DFT results

Q: What does ωB97M-V//r2SCAN+rVV10 give for the reaction C4H10O3P* + H* → BuPO3H2 at a full inhibitor layer of butylphosphonic acid (bound by BuPO3H2 + OH* → PC4H10O3* + H2O; 0.7 per nm²) on methylated amorphous SiO2 (a model of SiOCH), with 2.8 Si-CH3 and 1.4 OH per nm² (1.45 nm² cell) (remark: r2SCAN+rVV10 missed its lab check on layers' densities and losses; a lower path may exist; one patch of a glass that a learned potential made; the products lie above the transition state; the saddle may be that of another motion; the slab may have a lower form)?
A: The activation barrier is 1.33 eV.

Task: estimate the r2SCAN+rVV10 result for a short-circuited SrRuO3/BaTiO3/SrRuO3 (001) capacitor with a tetragonal P4mm film and RuO2-terminated electrodes (tFE = 13 cation layers, BaO-terminated, cubic perovskite SrRuO3 strained to the FE lattice, sharp interfaces, single domain) (remark: not checked against measurements).
Answer: out-of-plane polarization in the film's middle as a share of the bulk's 43 %

Task: estimate the harmonic transition-state theory on optB88-vdW//rev-vdW-DF2 result for CH2C(CH2)O* dissociation to CH2C(CH)O* + H* at the (10-15) surface of ruthenium (remark: the same calculation in rev-vdW-DF2 missed its lab check on barriers).
Answer: log10 of the forward rate constant in s⁻¹ (200 °C) 6.5, log10 of the forward rate constant in s⁻¹ (300 °C) 7.6, log10 of the forward rate constant in s⁻¹ (400 °C) 8.4 and log10 of the backward rate constant in s⁻¹ (300 °C, per site at unit coverages) 5.9

Task: estimate the transition-state theory on rev-vdW-DF2//r2SCAN+rVV10 result for the reaction N-H* + IiPr → N* and (IiPr·H)* (IiPr = 1,3-diisopropylimidazol-2-ylidene) on amorphous Si3N4 with 4.3 NH2 and 4.3 NH per nm² (2.33 nm² cell, gas at 10 Pa) (remark: this method missed its lab check on sticking probabilities; its edge-sharing tetrahedra may be unusually reactive; one patch of a glass that a learned potential made; the slab has a lower form).
Answer: Arrhenius activation energy of the reaction from the adsorbed state (250 °C) 0.40 eV, log10 of the rate constant of the reaction from the adsorbed state in s⁻¹ (250 °C) 8.5, log10 of the reverse rate constant in s⁻¹ (250 °C) 12.0 and log10 of the forward rate per site in s⁻¹, ignoring the reverse reaction (250 °C) 3.8